Calculated properties

* O at the (10-12)[1-210] symmetric tilt grain boundary in hcp Ru, interstitially segregated, 2.92 solute atoms per square nanometre: DFT-r2SCAN minimum O–Ru separation 1.96 angstrom, O solute Bader net charge -0.98 e, Δδn (normal expansion, relative to clean GB) 0.23 angstrom